Computed values

Crystal & Space group & Case & Functional & Remark & Result \\
\hline
Sc interstitial in hydrogenated amorphous silicon carbonitride (a-SiCN:H, 39 at.% H) & - & averaged over the lowest-energy site in each cell & PBEsol on r²SCAN geometries & not checked against measurements; the glass is a bond-switching model & (3+/1+) CTL above the VBM 0.02 eV; (1+/0) CTL above the VBM 2.43 eV \\
O3 adsorbed on Ge(100)-(2×1), with one Cl on each dimer atom & - & coverage 0.78 per nm², intact & r²SCAN+rVV10 & distant slab atoms move, so it may depend on the cell's size; at best metastable, as a reacted form is lower in r2SCAN+rVV10; a bond of the surface opens & deformation energy of the surface 3.01 eV; E$_{def}$(adsorbate) 1.56 eV; adsorbate-surface interaction energy E$_{int}$ at the adsorbed geometry -6.10 eV; dispersion component of the adsorption energy from the nonlocal correlation functional -0.24 eV; ΔE$_{ZPE}$ on adsorption 0.03 eV; highest normal-mode wavenumber of the adsorbate in the harmonic approximation 814 cm⁻¹ \\
an isolated pair of neutral Br and Zr atoms & - & lowest electronic state found, relative to the separate atoms & scalar-relativistic r²SCAN & not checked against measurements & two-body interaction energy at 0.3 Å separation 8853.7 eV; two-body interaction energy at 0.35 Å separation 5939.5 eV; two-body interaction energy at 0.4 Å separation 4122.1 eV; two-body interaction energy at 0.45 Å separation 2986.9 eV; two-body interaction energy at 0.5 Å separation 2197.8 eV; two-body interaction energy at 0.6 Å separation 1170.0 eV \\
monoclinic HfO2(010) between Mo(110) electrodes & - & model's 48 O atoms bonded to four Hf in the monoclinic HfO2(010) in a stack & PBEsol on r²SCAN geometries & atoms' shifts narrowly missed their lab check; one small model of the interface; the shift's zero is unsure by a few tenths of an eV & average initial-state O 1s core-level shift relative to the mean binding energy 3–5.5 Å from the metal in monoclinic HfO$_2$(010) 0.21 eV; lowest value of the initial-state contribution to the O 1s binding energy shift, measured from the mean line in monoclinic HfO$_2$(010) at a distance of 3 to 5.5 Å from the metal -0.15 eV; initial-state shift of the oxygen 1s binding energy (highest value, relative to the mean in monoclinic HfO$_2$(010) at 3–5.5 Å from the metal) 0.61 eV \\
trimolybdenum silicide & Pm-3n, No. 223 & self-supporting film (orientation (110), thickness 0.78 nm), 9 atomic layers thick, Si-terminated top and bottom, current in the [001] direction at 300 K, site-projected within atomic spheres & r²SCAN & - & ballistic conductance projected onto layer 1 from the top (Si), normalised to the total 2.4 %; ballistic conductance projected onto layer 2 from the top (Mo), normalised to the total 18.6 %; ballistic conductance projected onto layer 3 from the top (Mo), normalised to the total 16.7 %; ballistic conductance projected onto layer 4 from the top (Mo), normalised to the total 11.7 %; ballistic conductance projected onto layer 5 from the top (Si), normalised to the total 1.1 % \\
SiC (polytype 3C, space group F-43m, dopant P, Si-site dopant occupancy 3.7%, concentration 1.8×10²¹ cm⁻³) & - & neutral dopants in a periodic supercell, undoped r2SCAN lattice parameters, without SOC & LAK on r²SCAN geometries & not checked against measurements & electron–dopant coupling strength (RMS matrix element × cell volume, Δk = 0.96 Å⁻¹, 0.89 eV from the CB edge) 23 eV Å³ \\
two-atom system of uncharged Br and Ta in free space & - & lowest potential curve found, separated-atom asymptote set to zero & scalar-relativistic MP2 & not checked against measurements; lacks spin-orbit coupling, which matters here; less sure, as one determinant describes the pair poorly & two-body interaction energy at 1.8 Å separation 2.325 eV; two-body interaction energy at 2 Å separation -1.838 eV; two-body interaction energy at 2.2 Å separation -3.306 eV \\
one Al atom on free-standing monolayer 1H-MoS2 with a vacancy of one Mo and three of its S neighbours (cut from the upper face) & - & at the transition state for passing through & r²SCAN+rVV10 & the top is a crossing of two electronic states & distortion energy of the sheet 1.05 eV \\